Relaxed structures from a DFT study of SiH3(NiPr2) adsorbed on bare TiN(111), ending in Ti

They can include metastable forms and reference structures, such as a clean host or a free molecule. Learned potentials proposed many of the starting structures, and made any amorphous part.

A slab (C6H17N37O12SiTi48, net moment 7.6 μB), relaxed in r2SCAN+rVV10 with the first 48 atoms held:
121
Lattice="10.3475 0 0 -5.1737 8.9612 0 0 0 29" pbc="T T F"
O 1.725 0 5
O 6.898 0 5
O -0.862 1.494 5
O 4.311 1.494 5
O 1.725 2.987 5
O 6.898 2.987 5
O -0.862 4.481 5
O 4.311 4.481 5
O -3.449 5.974 5
O 1.725 5.974 5
O -0.862 7.468 5
O 4.311 7.468 5
Ti 3.449 0 5.95
Ti 8.623 0 5.95
Ti 0.862 1.494 5.95
Ti 6.036 1.494 5.95
Ti -1.725 2.987 5.95
Ti 3.449 2.987 5.95
Ti 0.862 4.481 5.95
Ti 6.036 4.481 5.95
Ti -1.725 5.974 5.95
Ti 3.449 5.974 5.95
Ti -4.311 7.468 5.95
Ti 0.862 7.468 5.95
N 0 0 7.17
N 5.174 0 7.17
N 2.587 1.494 7.17
N 7.761 1.494 7.17
N 0 2.987 7.17
N 5.174 2.987 7.17
N -2.587 4.481 7.17
N 2.587 4.481 7.17
N 0 5.974 7.17
N 5.174 5.974 7.17
N -2.587 7.468 7.17
N 2.587 7.468 7.17
Ti 1.725 0 8.389
Ti 6.898 0 8.389
Ti -0.862 1.494 8.389
Ti 4.311 1.494 8.389
Ti 1.725 2.987 8.389
Ti 6.898 2.987 8.389
Ti -0.862 4.481 8.389
Ti 4.311 4.481 8.389
Ti -3.449 5.974 8.389
Ti 1.725 5.974 8.389
Ti -0.862 7.468 8.389
Ti 4.311 7.468 8.389
N 3.447 0.001 9.632
N 8.627 0.004 9.623
N 0.867 1.496 9.627
N 6.036 1.496 9.629
N -1.723 2.991 9.626
N 3.453 2.989 9.631
N 0.866 4.487 9.627
N 6.038 4.481 9.631
N -1.727 5.978 9.629
N 3.454 5.974 9.625
N -4.308 7.467 9.628
N 0.86 7.473 9.622
Ti 0.009 0.002 10.862
Ti 2.59 1.495 10.872
Ti 7.765 1.493 10.864
Ti 0.003 2.99 10.863
Ti 5.177 2.993 10.88
Ti 2.594 4.483 10.871
Ti 7.755 4.478 10.87
Ti 0.001 5.979 10.859
Ti 5.185 5.968 10.875
Ti -2.596 7.473 10.886
Ti 2.575 7.469 10.854
Ti -0.006 8.959 10.87
N 4.326 7.468 12.022
N 6.893 0.004 12.082
N -0.851 1.504 12.07
N 4.312 1.497 12.09
N 1.725 2.991 12.081
N 6.9 2.994 12.091
N -0.858 4.479 12.072
N 4.322 4.482 12.092
N -3.452 5.983 12.108
N 1.724 5.98 12.084
N -0.859 7.476 12.078
N -3.455 8.951 12.107
Ti 3.458 0.005 13.234
Ti 0.857 1.507 13.195
Ti 6.039 1.499 13.21
Ti -1.709 2.988 13.203
Ti 3.451 2.998 13.208
Ti 0.857 4.495 13.209
Ti -1.696 5.984 13.18
Ti 3.462 6.02 13.212
Ti 0.868 7.475 13.207
Ti 3.467 8.943 13.188
Ti 6.038 4.489 13.254
Ti 5.997 7.461 13.307
H 8.951 0.261 14.975
H 3.64 5.874 15.044
H 7.08 5.093 15.099
Si 3.84 7.53 15.232
H 0.748 0.523 15.399
H 5.325 4.62 15.412
H -2.174 8.15 15.394
N 5.65 7.457 15.683
C 6.265 4.999 15.855
H 2.953 0.819 16.149
C -4.121 8.755 16.172
C -2.598 8.757 16.22
H 6.609 4.229 16.548
H 3.097 7.596 16.523
C 6.042 6.317 16.586
H -3.338 6.594 17.015
H -2.195 8.32 17.137
H 4.159 5.57 17.388
C 0.487 0.329 17.485
H 9.744 0.339 17.479
H 0.835 1.355 17.623
C 5.076 6.042 17.745
H 4.801 6.943 18.287
H -4.34 8.705 18.339
H 5.554 5.353 18.445

A slab (C6H17N37O12SiTi48, net moment 6.6 μB), relaxed in r2SCAN+rVV10 with the first 48 atoms held:
121
Lattice="10.3475 0 0 -5.1737 8.9612 0 0 0 29" pbc="T T F"
O 1.725 0 5
O 6.898 0 5
O -0.862 1.494 5
O 4.311 1.494 5
O 1.725 2.987 5
O 6.898 2.987 5
O -0.862 4.481 5
O 4.311 4.481 5
O -3.449 5.974 5
O 1.725 5.974 5
O -0.862 7.468 5
O 4.311 7.468 5
Ti 3.449 0 5.95
Ti 8.623 0 5.95
Ti 0.862 1.494 5.95
Ti 6.036 1.494 5.95
Ti -1.725 2.987 5.95
Ti 3.449 2.987 5.95
Ti 0.862 4.481 5.95
Ti 6.036 4.481 5.95
Ti -1.725 5.974 5.95
Ti 3.449 5.974 5.95
Ti -4.311 7.468 5.95
Ti 0.862 7.468 5.95
N 0 0 7.17
N 5.174 0 7.17
N 2.587 1.494 7.17
N 7.761 1.494 7.17
N 0 2.987 7.17
N 5.174 2.987 7.17
N -2.587 4.481 7.17
N 2.587 4.481 7.17
N 0 5.974 7.17
N 5.174 5.974 7.17
N -2.587 7.468 7.17
N 2.587 7.468 7.17
Ti 1.725 0 8.389
Ti 6.898 0 8.389
Ti -0.862 1.494 8.389
Ti 4.311 1.494 8.389
Ti 1.725 2.987 8.389
Ti 6.898 2.987 8.389
Ti -0.862 4.481 8.389
Ti 4.311 4.481 8.389
Ti -3.449 5.974 8.389
Ti 1.725 5.974 8.389
Ti -0.862 7.468 8.389
Ti 4.311 7.468 8.389
N 3.446 0.003 9.63
N 8.617 0.005 9.625
N 0.867 1.503 9.627
N 6.034 1.497 9.63
N -1.721 2.985 9.629
N 3.454 2.992 9.63
N 0.865 4.486 9.631
N 6.038 4.48 9.63
N -1.721 5.975 9.63
N 3.452 5.981 9.629
N -4.311 7.471 9.626
N 0.859 7.47 9.629
Ti -0.01 0.021 10.834
Ti 2.588 1.5 10.872
Ti 7.75 1.498 10.863
Ti 0.003 2.997 10.866
Ti 5.176 2.989 10.873
Ti -2.584 4.478 10.872
Ti 2.594 4.49 10.866
Ti -0.003 5.973 10.873
Ti 5.182 5.969 10.858
Ti -2.585 7.459 10.859
Ti 2.583 7.47 10.869
Ti -0.008 8.96 10.865
N 1.73 0.004 12.061
N 6.882 0.007 12.071
N -0.864 1.507 12.081
N 4.312 1.495 12.091
N 1.733 3.006 12.071
N 6.902 2.99 12.092
N -0.86 4.481 12.092
N 4.315 4.489 12.09
N -3.439 5.963 12.077
N 1.726 5.977 12.091
N -0.865 7.472 12.09
N 4.313 7.468 12.062
Ti 3.438 0.002 13.222
Ti 6.042 1.488 13.212
Ti -1.719 2.991 13.218
Ti 3.447 2.997 13.212
Ti 0.878 4.479 13.212
Ti 6.048 4.5 13.216
Ti -1.731 5.984 13.219
Ti 3.462 5.994 13.223
Ti -4.319 7.491 13.201
Ti 0.87 7.486 13.211
Ti 3.434 8.945 13.243
Ti 0.904 1.508 13.256
H -0.015 0.058 13.632
H 8.796 0.516 15.032
H 0.494 1.476 15.146
Si 5.16 8.919 15.297
H 2.493 0.911 16.611
H 3.745 7.224 16.616
N 5.161 8.674 16.988
H 5.819 6.047 17.187
H 0.499 2.434 17.269
H -2.526 8.285 17.372
C 2.326 0.354 17.537
C 4.319 7.573 17.486
C 0.858 0.407 17.951
C 5.153 6.395 17.979
H 2.697 8.86 18.119
C 0.396 1.845 18.183
H 2.956 0.801 18.308
H 4.504 5.567 18.273
H -0.65 1.873 18.49
C 3.311 8.055 18.525
H 5.759 6.665 18.846
H 2.655 7.233 18.819
H -4.413 8.827 18.896
H 1.001 2.321 18.959
H 3.809 8.42 19.426

A slab (C6H17N37O12SiTi48, net moment 4.5 μB), relaxed in r2SCAN+rVV10 with the first 48 atoms held:
121
Lattice="10.3475 0 0 -5.1737 8.9612 0 0 0 29" pbc="T T F"
O 1.725 0 5
O 6.898 0 5
O -0.862 1.494 5
O 4.311 1.494 5
O 1.725 2.987 5
O 6.898 2.987 5
O -0.862 4.481 5
O 4.311 4.481 5
O -3.449 5.974 5
O 1.725 5.974 5
O -0.862 7.468 5
O 4.311 7.468 5
Ti 3.449 0 5.95
Ti 8.623 0 5.95
Ti 0.862 1.494 5.95
Ti 6.036 1.494 5.95
Ti -1.725 2.987 5.95
Ti 3.449 2.987 5.95
Ti 0.862 4.481 5.95
Ti 6.036 4.481 5.95
Ti -1.725 5.974 5.95
Ti 3.449 5.974 5.95
Ti -4.311 7.468 5.95
Ti 0.862 7.468 5.95
N 0 0 7.17
N 5.174 0 7.17
N 2.587 1.494 7.17
N 7.761 1.494 7.17
N 0 2.987 7.17
N 5.174 2.987 7.17
N -2.587 4.481 7.17
N 2.587 4.481 7.17
N 0 5.974 7.17
N 5.174 5.974 7.17
N -2.587 7.468 7.17
N 2.587 7.468 7.17
Ti 1.725 0 8.389
Ti 6.898 0 8.389
Ti -0.862 1.494 8.389
Ti 4.311 1.494 8.389
Ti 1.725 2.987 8.389
Ti 6.898 2.987 8.389
Ti -0.862 4.481 8.389
Ti 4.311 4.481 8.389
Ti -3.449 5.974 8.389
Ti 1.725 5.974 8.389
Ti -0.862 7.468 8.389
Ti 4.311 7.468 8.389
N 3.449 0.006 9.627
N 8.62 0.006 9.627
N 0.866 1.496 9.631
N 6.038 1.505 9.63
N -1.718 2.988 9.629
N 3.455 2.993 9.632
N 0.87 4.474 9.63
N 6.037 4.483 9.628
N -1.722 5.972 9.624
N 3.448 5.977 9.629
N -4.315 7.472 9.625
N 0.862 7.472 9.625
Ti 0.006 5.96 10.847
Ti 5.169 0.015 10.856
Ti 10.336 0.002 10.861
Ti 2.595 1.503 10.872
Ti 7.762 1.495 10.873
Ti 0.008 2.986 10.885
Ti 5.18 2.997 10.886
Ti 2.586 4.486 10.88
Ti 7.757 4.478 10.856
Ti 5.173 5.973 10.859
Ti -2.586 7.462 10.854
Ti 2.587 7.47 10.868
N 1.73 0.012 12.018
N -0.86 7.48 12.045
N 6.911 0.04 12.081
N -0.851 1.493 12.096
N 4.305 1.486 12.102
N 1.728 2.987 12.111
N 6.903 2.978 12.094
N -0.842 4.477 12.088
N 4.3 4.484 12.093
N 1.725 5.954 12.099
N 6.875 5.988 12.078
N 4.319 7.481 12.086
Ti 0.875 7.489 13.129
Ti 8.63 0.025 13.219
Ti 0.891 1.449 13.235
Ti 6.019 1.502 13.22
Ti -1.729 3.019 13.21
Ti 3.459 2.983 13.217
Ti 0.876 4.488 13.237
Ti 6.054 4.518 13.208
Ti -1.736 5.969 13.165
Ti 3.493 5.997 13.212
Ti -4.295 7.51 13.217
Ti -1.768 8.922 13.265
H -2.592 4.505 14.186
H 5.198 5.998 14.208
H 1.702 0.017 14.382
Si -0.435 7.086 15.1
H -2.666 6.31 16.278
H 6.168 0.189 16.78
N -0.805 7.043 16.763
H 1.95 6.752 16.871
C -2.12 6.533 17.202
H -3.031 8.489 17.341
H -1.466 4.481 17.383
H 4.735 0.586 17.738
C 0.47 8.944 17.718
C 1.403 6.603 17.806
C 0.139 7.458 17.82
H 1.157 5.543 17.89
C -1.991 5.229 17.981
C -2.916 7.594 17.955
H 7.367 4.84 18.23
H -3.91 7.212 18.197
H 6.291 0.291 18.542
H 2.062 6.878 18.633
H -0.371 7.289 18.772
H -1.444 5.37 18.917
H -2.435 7.877 18.894

A slab (C6H17N37O12SiTi48, net moment 4.4 μB), relaxed in r2SCAN+rVV10 with the first 48 atoms held:
121
Lattice="10.3475 0 0 -5.1737 8.9612 0 0 0 29" pbc="T T F"
O 1.725 0 5
O 6.898 0 5
O -0.862 1.494 5
O 4.311 1.494 5
O 1.725 2.987 5
O 6.898 2.987 5
O -0.862 4.481 5
O 4.311 4.481 5
O -3.449 5.974 5
O 1.725 5.974 5
O -0.862 7.468 5
O 4.311 7.468 5
Ti 3.449 0 5.95
Ti 8.623 0 5.95
Ti 0.862 1.494 5.95
Ti 6.036 1.494 5.95
Ti -1.725 2.987 5.95
Ti 3.449 2.987 5.95
Ti 0.862 4.481 5.95
Ti 6.036 4.481 5.95
Ti -1.725 5.974 5.95
Ti 3.449 5.974 5.95
Ti -4.311 7.468 5.95
Ti 0.862 7.468 5.95
N 0 0 7.17
N 5.174 0 7.17
N 2.587 1.494 7.17
N 7.761 1.494 7.17
N 0 2.987 7.17
N 5.174 2.987 7.17
N -2.587 4.481 7.17
N 2.587 4.481 7.17
N 0 5.974 7.17
N 5.174 5.974 7.17
N -2.587 7.468 7.17
N 2.587 7.468 7.17
Ti 1.725 0 8.389
Ti 6.898 0 8.389
Ti -0.862 1.494 8.389
Ti 4.311 1.494 8.389
Ti 1.725 2.987 8.389
Ti 6.898 2.987 8.389
Ti -0.862 4.481 8.389
Ti 4.311 4.481 8.389
Ti -3.449 5.974 8.389
Ti 1.725 5.974 8.389
Ti -0.862 7.468 8.389
Ti 4.311 7.468 8.389
N 3.45 0.006 9.632
N 8.627 0 9.625
N 0.866 1.5 9.63
N 6.04 1.495 9.632
N -1.718 2.985 9.627
N 3.452 2.994 9.631
N 0.861 4.487 9.631
N 6.037 4.482 9.627
N -1.728 5.978 9.626
N 3.45 5.977 9.628
N -4.307 7.473 9.629
N 0.858 7.473 9.627
Ti 7.762 4.476 10.848
Ti 0.003 0 10.857
Ti 2.588 1.507 10.881
Ti 7.774 1.487 10.867
Ti 0.006 2.984 10.877
Ti 5.174 2.988 10.869
Ti 2.585 4.484 10.866
Ti -0.012 5.988 10.871
Ti 5.178 5.975 10.855
Ti -2.587 7.469 10.873
Ti 2.582 7.471 10.85
Ti -0.003 8.958 10.873
N 1.733 0.013 12.084
N 6.892 0.003 12.083
N -0.848 1.491 12.078
N 4.314 1.506 12.098
N 1.741 3.004 12.097
N 6.914 2.97 12.075
N -0.863 4.488 12.086
N 4.313 4.479 12.073
N -3.439 5.984 12.079
N 1.698 5.978 12.073
N -0.874 7.48 12.087
N 4.32 7.478 12.08
Ti 3.457 0.004 13.207
Ti 8.636 0.001 13.219
Ti 0.853 1.482 13.202
Ti 6.05 1.503 13.208
Ti 3.463 3.022 13.241
Ti 8.612 3.001 13.201
Ti 0.867 4.484 13.208
Ti 6.07 4.513 13.205
Ti -1.73 5.974 13.219
Ti 3.455 6.002 13.197
Ti 0.882 7.467 13.2
Ti 6.022 7.486 13.241
H 0.014 0.037 14.199
H -2.558 4.45 14.166
H 2.558 7.471 14.16
Si 5.087 5.721 15.092
H -2.443 5.988 16.373
H 3.415 7.277 16.418
N 5.138 6.196 16.732
H 6.573 3.826 16.801
H 5.167 8.895 17.021
H -2.872 7.465 17.243
C -2.803 6.38 17.329
C 4.063 7.051 17.271
C 6.19 5.768 17.676
C 6.275 4.248 17.765
C 4.604 8.376 17.799
H 2.8 5.4 17.869
H 5.309 3.82 18.037
H 8.953 0.058 18.112
H -2.062 6.131 18.092
C 3.215 6.312 18.302
H 7.016 3.948 18.508
H 2.389 6.946 18.63
H 5.892 6.146 18.658
H 5.258 8.233 18.663
H 3.797 6.041 19.186

A slab (C6H17N37O12SiTi48, net moment 2.4 μB), relaxed in rev-vdW-DF2 with the first 48 atoms held:
121
Lattice="10.362 0 0 -5.181 8.9737 0 0 0 29.0406" pbc="T T F"
O 1.727 0 5.007
O 6.908 0 5.007
O -0.863 1.496 5.007
O 4.317 1.496 5.007
O 1.727 2.991 5.007
O 6.908 2.991 5.007
O -0.863 4.487 5.007
O 4.317 4.487 5.007
O -3.454 5.982 5.007
O 1.727 5.982 5.007
O -0.863 7.479 5.007
O 4.317 7.479 5.007
Ti 3.454 0 5.958
Ti 8.635 0 5.958
Ti 0.863 1.496 5.958
Ti 6.045 1.496 5.958
Ti -1.727 2.991 5.958
Ti 3.454 2.991 5.958
Ti 0.863 4.487 5.958
Ti 6.045 4.487 5.958
Ti -1.727 5.982 5.958
Ti 3.454 5.982 5.958
Ti -4.317 7.479 5.958
Ti 0.863 7.479 5.958
N 0 0 7.18
N 5.181 0 7.18
N 2.591 1.496 7.18
N 7.772 1.496 7.18
N 0 2.991 7.18
N 5.181 2.991 7.18
N -2.591 4.487 7.18
N 2.591 4.487 7.18
N 0 5.982 7.18
N 5.181 5.982 7.18
N -2.591 7.479 7.18
N 2.591 7.479 7.18
Ti 1.727 0 8.401
Ti 6.908 0 8.401
Ti -0.863 1.496 8.401
Ti 4.317 1.496 8.401
Ti 1.727 2.991 8.401
Ti 6.908 2.991 8.401
Ti -0.863 4.487 8.401
Ti 4.317 4.487 8.401
Ti -3.454 5.982 8.401
Ti 1.727 5.982 8.401
Ti -0.863 7.479 8.401
Ti 4.317 7.479 8.401
N 3.449 -0.001 9.645
N 8.641 0.002 9.635
N 0.868 1.498 9.636
N 6.036 1.496 9.637
N -1.726 2.997 9.633
N 3.454 2.991 9.642
N 0.872 4.5 9.634
N 6.046 4.485 9.641
N -1.729 5.987 9.641
N 3.461 5.984 9.641
N -4.313 7.473 9.642
N 0.861 7.485 9.636
Ti 2.587 1.489 10.892
Ti 7.76 1.496 10.859
Ti 0.011 3.011 10.861
Ti 5.178 2.996 10.887
Ti 2.597 4.492 10.886
Ti 7.767 4.486 10.878
Ti 0.004 5.989 10.875
Ti 5.197 5.972 10.894
Ti -2.602 7.48 10.898
Ti 2.581 7.479 10.867
Ti -5.16 8.967 10.871
Ti -0.009 8.97 10.888
N -0.852 1.511 12.007
N 6.904 0.001 12.108
N 4.313 1.497 12.117
N 1.722 2.995 12.111
N 6.912 2.991 12.113
N -0.857 4.485 12.1
N 4.324 4.487 12.122
N 1.73 5.994 12.115
N -0.862 7.484 12.117
N 4.328 7.483 12.069
N 6.906 5.982 12.153
N -3.462 8.968 12.166
Ti 8.672 0.04 13.197
Ti 0.799 1.52 13.217
Ti 6.049 1.493 13.202
Ti -1.691 2.946 13.203
Ti 3.442 2.995 13.209
Ti 0.864 4.504 13.214
Ti 6.046 4.471 13.246
Ti -1.693 5.981 13.181
Ti 3.465 6.014 13.232
Ti 0.885 7.494 13.216
Ti 3.461 0.005 13.256
Ti 6.006 7.479 13.307
H 9.465 1.526 14.372
H 7.25 4.922 14.979
H -2.029 7.955 15.112
H 3.6 5.968 15.18
Si 4.101 7.492 15.239
H 5.444 4.57 15.351
H 0.931 0.438 15.479
N 5.916 7.356 15.674
H 3.246 0.699 15.775
C 6.435 4.886 15.768
C -2.309 8.649 15.962
C -3.825 8.64 16.159
H 6.755 4.069 16.432
C 6.314 6.194 16.54
H 3.468 7.956 16.521
H -1.746 8.245 16.818
H -3.042 6.427 16.933
H 4.413 5.538 17.402
C 1.004 0.123 17.579
H -0.082 0.146 17.743
H 1.39 1.144 17.72
C 5.382 5.938 17.738
H 5.189 6.84 18.327
H -3.709 8.458 18.343
H 5.841 5.187 18.399

A slab (C6H17N37O12SiTi48, net moment 5 μB), relaxed in vdW-DF2 with the first 48 atoms held:
121
Lattice="10.6041 0 0 -5.3021 9.1834 0 0 0 29.7192" pbc="T T F"
O 1.768 0 5.124
O 7.069 0 5.124
O -0.883 1.531 5.124
O 4.418 1.531 5.124
O 1.768 3.061 5.124
O 7.069 3.061 5.124
O -0.883 4.592 5.124
O 4.418 4.592 5.124
O -3.535 6.122 5.124
O 1.768 6.122 5.124
O -0.883 7.653 5.124
O 4.418 7.653 5.124
Ti 3.534 0 6.098
Ti 8.837 0 6.098
Ti 0.883 1.531 6.098
Ti 6.186 1.531 6.098
Ti -1.768 3.061 6.098
Ti 3.534 3.061 6.098
Ti 0.883 4.592 6.098
Ti 6.186 4.592 6.098
Ti -1.768 6.122 6.098
Ti 3.534 6.122 6.098
Ti -4.418 7.653 6.098
Ti 0.883 7.653 6.098
N 0 0 7.348
N 5.302 0 7.348
N 2.651 1.531 7.348
N 7.953 1.531 7.348
N 0 3.061 7.348
N 5.302 3.061 7.348
N -2.651 4.592 7.348
N 2.651 4.592 7.348
N 0 6.122 7.348
N 5.302 6.122 7.348
N -2.651 7.653 7.348
N 2.651 7.653 7.348
Ti 1.768 0 8.597
Ti 7.069 0 8.597
Ti -0.883 1.531 8.597
Ti 4.418 1.531 8.597
Ti 1.768 3.061 8.597
Ti 7.069 3.061 8.597
Ti -0.883 4.592 8.597
Ti 4.418 4.592 8.597
Ti -3.535 6.122 8.597
Ti 1.768 6.122 8.597
Ti -0.883 7.653 8.597
Ti 4.418 7.653 8.597
N 3.531 0 9.862
N 8.84 0.003 9.858
N 0.886 1.53 9.86
N 6.187 1.533 9.86
N -1.766 3.063 9.859
N 3.538 3.064 9.862
N 0.888 4.595 9.859
N 6.188 4.596 9.864
N -1.771 6.125 9.861
N 3.54 6.123 9.86
N -4.417 7.652 9.865
N 0.881 7.656 9.855
Ti 2.655 1.535 11.126
Ti 7.958 1.528 11.129
Ti 0.002 3.06 11.124
Ti 5.306 3.07 11.136
Ti 2.66 4.597 11.136
Ti 7.949 4.587 11.132
Ti 0.001 6.124 11.118
Ti 5.315 6.118 11.149
Ti 2.636 7.653 11.116
Ti -5.294 9.182 11.137
Ti -0.004 9.181 11.126
Ti -2.669 7.655 11.152
N 4.433 7.654 12.332
N 7.065 0.003 12.394
N -0.876 1.536 12.393
N 4.419 1.534 12.383
N 1.769 3.064 12.381
N 7.072 3.065 12.393
N -0.882 4.59 12.377
N 4.429 4.594 12.414
N -3.539 6.132 12.426
N 1.765 6.126 12.396
N -0.886 7.657 12.376
N -3.541 9.173 12.414
Ti 3.544 0.004 13.525
Ti 0.892 1.548 13.507
Ti 6.174 1.539 13.515
Ti -1.755 3.068 13.51
Ti 3.534 3.053 13.517
Ti 0.869 4.595 13.519
Ti -1.738 6.136 13.501
Ti 3.54 6.177 13.533
Ti 0.874 7.66 13.512
Ti 3.545 9.151 13.524
Ti 6.195 4.59 13.558
Ti 6.156 7.654 13.661
H 9.071 0.187 15.354
H 3.706 6.02 15.384
H 7.11 5.33 15.587
Si 3.843 7.687 15.621
H 0.684 0.504 15.888
H 5.426 4.73 15.92
N 5.641 7.647 16.183
H -2.364 8.48 16.201
C 6.331 5.17 16.358
C -4.438 8.99 16.719
H 2.998 7.721 16.846
H 2.731 0.853 17.02
H 6.745 4.428 17.045
C -2.92 9.001 16.989
C 6.032 6.483 17.106
H -3.631 6.777 17.57
H 9.636 0.405 17.79
C 0.111 0.39 17.939
H 4.112 5.723 17.869
H -2.661 8.538 17.944
H 0.443 1.421 18.092
C 5.029 6.176 18.25
H 4.758 7.064 18.817
H 5.491 5.463 18.939
H -4.971 9.017 18.853

A slab (C6H17N37O12SiTi48), relaxed in rev-vdW-DF2 with the first 48 atoms held:
121
Lattice="10.362 0 0 -5.181 8.9737 0 0 0 29.0406" pbc="T T F"
O 1.727 0 5.007
O 6.908 0 5.007
O -0.863 1.496 5.007
O 4.317 1.496 5.007
O 1.727 2.991 5.007
O 6.908 2.991 5.007
O -0.863 4.487 5.007
O 4.317 4.487 5.007
O -3.454 5.982 5.007
O 1.727 5.982 5.007
O -0.863 7.479 5.007
O 4.317 7.479 5.007
Ti 3.454 0 5.958
Ti 8.635 0 5.958
Ti 0.863 1.496 5.958
Ti 6.045 1.496 5.958
Ti -1.727 2.991 5.958
Ti 3.454 2.991 5.958
Ti 0.863 4.487 5.958
Ti 6.045 4.487 5.958
Ti -1.727 5.982 5.958
Ti 3.454 5.982 5.958
Ti -4.317 7.479 5.958
Ti 0.863 7.479 5.958
N 0 0 7.18
N 5.181 0 7.18
N 2.591 1.496 7.18
N 7.772 1.496 7.18
N 0 2.991 7.18
N 5.181 2.991 7.18
N -2.591 4.487 7.18
N 2.591 4.487 7.18
N 0 5.982 7.18
N 5.181 5.982 7.18
N -2.591 7.479 7.18
N 2.591 7.479 7.18
Ti 1.727 0 8.401
Ti 6.908 0 8.401
Ti -0.863 1.496 8.401
Ti 4.317 1.496 8.401
Ti 1.727 2.991 8.401
Ti 6.908 2.991 8.401
Ti -0.863 4.487 8.401
Ti 4.317 4.487 8.401
Ti -3.454 5.982 8.401
Ti 1.727 5.982 8.401
Ti -0.863 7.479 8.401
Ti 4.317 7.479 8.401
N 3.454 0.004 9.639
N 8.634 0.005 9.638
N 0.866 1.503 9.641
N 6.037 1.498 9.635
N -1.723 2.997 9.641
N 3.454 2.997 9.642
N 0.866 4.49 9.646
N 6.051 4.49 9.641
N -1.72 5.979 9.645
N 3.456 5.988 9.64
N -4.313 7.481 9.632
N 0.862 7.475 9.644
Ti 5.175 0.003 10.886
Ti 2.593 1.492 10.883
Ti 7.748 1.499 10.867
Ti 0.004 3.012 10.892
Ti 5.187 2.998 10.882
Ti -2.584 4.485 10.895
Ti 2.59 4.503 10.885
Ti 0.003 5.961 10.906
Ti 5.182 5.992 10.866
Ti -2.591 7.475 10.87
Ti 2.596 7.488 10.878
Ti -5.169 8.972 10.878
N -0.862 1.502 12.024
N 1.719 0.018 12.11
N 6.911 0.009 12.117
N 4.325 1.506 12.092
N 1.722 2.98 12.082
N 6.918 2.982 12.117
N 4.321 4.487 12.106
N -3.439 5.978 12.107
N 1.715 5.986 12.119
N -0.848 7.473 12.104
N 4.312 7.518 12.088
N -0.857 4.493 12.163
Ti 8.657 0.062 13.222
Ti 6.034 1.499 13.202
Ti -1.7 2.97 13.213
Ti 3.419 2.978 13.246
Ti 6.044 4.489 13.204
Ti -1.734 6.036 13.247
Ti 3.483 5.994 13.186
Ti 6.043 7.441 13.192
Ti 0.886 7.492 13.207
Ti -1.764 8.949 13.205
Ti 0.834 1.473 13.322
Ti 0.919 4.437 13.307
H 2.645 4.591 14.171
H 5.183 5.971 14.206
H 9.421 1.559 14.298
H 3.463 0.865 14.858
C -2.726 7.761 14.894
H 3.353 2.813 15.213
H -3.817 7.586 15.151
Si 1.739 2.9 15.352
C 2.751 0.184 15.498
H -2.189 6.964 15.459
N 1.509 1.026 15.574
H 4.132 8.725 15.717
H 9.057 1.41 16.361
H -0.65 8.511 16.501
C 9.54 0.443 16.552
C 3.623 0.103 16.758
C 0.679 0.573 16.775
H -4.14 8.53 17.002
H 3.931 1.104 17.092
H 9.09 0.007 17.458
H -2.068 8.556 17.581
H 0.456 2.435 17.883
C 0.922 1.447 18.012
H 1.988 1.602 18.215
H 0.469 0.968 18.895
